Calculations on Ba₂Mn₃GaAs₄ (space group C222) (double counting: fixed, bands: r2scan, kelvin: 600) with r²SCAN+DMFT at 600 K with a fixed double counting yield a resistivity's change with a tenth of the assumed scattering rate of 0.00 %, a paramagnet's power factor at 600 K by DMFT of 4.3 μW/(cm K²) and a paramagnet's electronic thermal conductivity at 600 K by DMFT of 1.5 W/(m K).
With r²SCAN+DMFT at 600 K, we obtain for MnCu₇ (space group Fm3̄m) (double counting: following, bands: r2scan, kelvin: 600) a resistivity's change with a tenth of the assumed scattering rate of 36 %, a paramagnet's power factor at 600 K by DMFT of 8.4 μW/(cm K²) and a paramagnet's electronic thermal conductivity at 600 K by DMFT of 60.3 W/(m K).
Calculations on CoNi₃ (space group P6₃/mmc) (double counting: fixed, bands: r2scan, kelvin: 600) with r²SCAN+DMFT at 600 K with a fixed double counting yield a resistivity's change with a tenth of the assumed scattering rate of 27 % and a paramagnet's electronic thermal conductivity at 600 K by DMFT of 35.3 W/(m K).
With r²SCAN+DMFT at 600 K, we obtain for LiMn₃Ge₂Te₆ (space group C2/m) (double counting: following, bands: r2scan, kelvin: 600) a resistivity's change with a tenth of the assumed scattering rate of 13 %, a paramagnet's power factor at 600 K by DMFT of 2.5 μW/(cm K²) and a paramagnet's electronic thermal conductivity at 600 K by DMFT of 5.9 W/(m K).
With r²SCAN+DMFT at 600 K with a fixed double counting, we obtain for Fe₃Al (space group Fm3̄m) (double counting: fixed, bands: r2scan, kelvin: 600) a resistivity's change with a tenth of the assumed scattering rate of 8 %, a paramagnet's power factor at 600 K by DMFT of 3.4 μW/(cm K²) and a paramagnet's electronic thermal conductivity at 600 K by DMFT of 7.0 W/(m K).
Calculations on L12 Co₃Pt (u: 6.9, double counting: fixed, bands: r2scan, kelvin: 600) with r²SCAN+DMFT at 600 K with U = 6.9 eV and a fixed double counting yield a resistivity's change with a tenth of the assumed scattering rate of 38 % and a paramagnet's electronic thermal conductivity at 600 K by DMFT of 49.7 W/(m K).
With r²SCAN+DMFT at 600 K with a fixed double counting, we obtain for Fe₆GeTe₆S₂ (space group C222) (double counting: fixed, bands: r2scan, kelvin: 600) a resistivity's change with a tenth of the assumed scattering rate of 9 % and a paramagnet's electronic thermal conductivity at 600 K by DMFT of 3.2 W/(m K).
With PBEsol+DMFT at 600 K with a fixed double counting, we obtain for FeIn (space group P4/mmm) (double counting: fixed, bands: pbesol, kelvin: 600) a resistivity's change with a tenth of the assumed scattering rate of 2 %, a paramagnet's power factor at 600 K by DMFT of 0.2 μW/(cm K²) and a paramagnet's electronic thermal conductivity at 600 K by DMFT of 7.7 W/(m K).
With r²SCAN+DMFT at 600 K with a fixed double counting, we obtain for CoPd₂Cu (space group P6̄m2) (double counting: fixed, bands: r2scan, kelvin: 600) a resistivity's change with a tenth of the assumed scattering rate of 18 %, a paramagnet's power factor at 600 K by DMFT of 8.1 μW/(cm K²) and a paramagnet's electronic thermal conductivity at 600 K by DMFT of 24.6 W/(m K).
Calculations on ScCo₂In (space group Fm3̄m) (double counting: fixed, bands: r2scan, kelvin: 600) with r²SCAN+DMFT at 600 K with a fixed double counting yield a resistivity's change with a tenth of the assumed scattering rate of 86 %.
With r²SCAN+DMFT at 600 K with a fixed double counting, we obtain for FeZn₃ (space group P6₃/mmc) (double counting: fixed, bands: r2scan, kelvin: 600) a resistivity's change with a tenth of the assumed scattering rate of 20 % and a paramagnet's electronic thermal conductivity at 600 K by DMFT of 12.0 W/(m K).
Calculations on Ba₂Mn₃GaGeAs₃ (space group P1) (double counting: fixed, bands: r2scan, kelvin: 600) with r²SCAN+DMFT at 600 K with a fixed double counting yield a resistivity's change with a tenth of the assumed scattering rate of 7 %, a paramagnet's power factor at 600 K by DMFT of 0.1 μW/(cm K²) and a paramagnet's electronic thermal conductivity at 600 K by DMFT of 1.9 W/(m K).
With r²SCAN+DMFT at 600 K, we obtain for TiRu₂O₆ (space group P4₂/mnm) (double counting: following, bands: r2scan, kelvin: 600) a resistivity's change with a tenth of the assumed scattering rate of 20 %, a paramagnet's power factor at 600 K by DMFT of 3.3 μW/(cm K²) and a paramagnet's electronic thermal conductivity at 600 K by DMFT of 4.2 W/(m K).
With r²SCAN+DMFT at 600 K, we obtain for Cu₂V₆O₁₅ (space group P1̄) a resistivity's change with a tenth of the assumed scattering rate of 39 % and a paramagnet's electronic thermal conductivity at 600 K by DMFT of 0.9 W/(m K).
With r²SCAN+DMFT at 600 K, we obtain for Cu₃RuO₆ (space group R3̄) a resistivity's change with a tenth of the assumed scattering rate of 10 %, a paramagnet's electronic thermal conductivity at 600 K by DMFT of 4.6 W/(m K) and a paramagnet's power factor at 600 K by DMFT of 1.6 μW/(cm K²).
Calculations on SrLaRu2O6 (space group Pmn21) (double counting: following, bands: r2scan, kelvin: 600) with r²SCAN+DMFT at 600 K yield a resistivity's change with a tenth of the assumed scattering rate of 33 % and a paramagnet's electronic thermal conductivity at 600 K by DMFT of 4.6 W/(m K).
Calculations on HoSc₂Fe₉ (space group R3̄m) with r²SCAN+DMFT at 600 K with a fixed double counting yield a resistivity's change with a tenth of the assumed scattering rate of 7 % and a paramagnet's electronic thermal conductivity at 600 K by DMFT of 13.3 W/(m K).
Calculations on Ba₄ScCrMo₂O₁₂ (space group R3̄m) (double counting: following, bands: r2scan, kelvin: 600) with r²SCAN+DMFT at 600 K yield a resistivity's change with a tenth of the assumed scattering rate of 28 %, a paramagnet's power factor at 600 K by DMFT of 3.9 μW/(cm K²) and a paramagnet's electronic thermal conductivity at 600 K by DMFT of 1.6 W/(m K).
Calculations on CoNiCu2 (space group P-6m2) (double counting: fixed, bands: r2scan, kelvin: 600) with r²SCAN+DMFT at 600 K with a fixed double counting yield a resistivity's change with a tenth of the assumed scattering rate of 49 %.
With r²SCAN+DMFT at 600 K, we obtain for SnVO₂ (space group R3̄m) a resistivity's change with a tenth of the assumed scattering rate of 82 %.